According to transition-state theory on HSE06-D3(BJ)//r2SCAN+rVV10 with a ωB97M-V cluster correction, the etch step (*Si)(*SiH)2SiH + CF2(g) → (*SiH)2SiH-CF2-*Si (CF2 inserting into the Si-Si back bond) on Si(110), with one H on each top Si atom (1.25 nm² cell) (remark: r2SCAN+rVV10 missed its lab check on barriers) has a log base 10 of the number of barrier crossings per second per open site from the gas at 25 °C and 1 Torr of -27.9, a log base 10 of the number of barrier crossings per second per open site from the gas at 250 °C and 1 Torr of -15.4, a log base 10 of the number of barrier crossings per second per open site from the gas at 600 °C and 1 Torr of -8.6 and a log10 of the rate constant in s⁻¹ for passage from the adsorbed state through the TS at 25 °C of -19.8.

At the transition-state theory on HSE06-D3(BJ)//r2SCAN+rVV10 level, the etch step (*O)Si(OH)3 + H2O(g) → *OH + Si(OH)4(g) (H2O breaking the last Si-O back bond, with a neighbouring group of the surface as the proton's relay; once the site has reacted with 2 H2O) on hydroxylated α-cristobalite SiO₂(101) (4.9 OH/nm², single silanols) (computational cell spanning 1.63 nm² in the surface plane) (remark: r2SCAN+rVV10 missed its lab check on barriers) shows a log base 10 of the number of barrier crossings per second per open site from the gas at 25 °C and 1 Torr of -16.1, a log base 10 of the number of barrier crossings per second per open site from the gas at 250 °C and 1 Torr of -8.9, a log base 10 of the number of barrier crossings per second per open site from the gas at 600 °C and 1 Torr of -5.0, a log10 of the rate constant in s⁻¹ for passage from the adsorbed state through the TS at 25 °C of -15.9, a log10 of the rate constant in s⁻¹ for passage from the adsorbed state through the TS at 250 °C of -4.0 and a log10 of the rate constant in s⁻¹ for passage from the adsorbed state through the TS at 600 °C of 2.3.

According to transition-state theory on RPBE//r2SCAN+rVV10, the reaction Ge2H6(g) → GeH3* + GeH3* (dissociative adsorption; GeH3 goes to the Si atom and GeH3 to the Ge atom) at the two atoms of one dimer (bare Si and bare Ge) on otherwise hydrogen-covered Si₀.₅Ge₀.₅(001)-(2×1) surface, epitaxially strained to the Si lattice parameter (−2.0%) (cell cross-section 2.36 nm² parallel to the surface) (remark: r2SCAN+rVV10 missed its lab check on barriers; a lower path may exist; one random arrangement of the alloy) has a decadic logarithm of the rate per available site in 1/s, from the gas phase over the barrier, at 1 Torr and 400 °C of -4.8, a decadic logarithm of the rate per available site in 1/s, from the gas phase over the barrier, at 1 Torr and 600 °C of -3.3, a decadic logarithm of the rate per available site in 1/s, from the gas phase over the barrier, at 1 Torr and 800 °C of -2.2 and a decadic logarithm of the rate per available site in 1/s, from the gas phase over the barrier, at 1 Torr and 1000 °C of -1.5.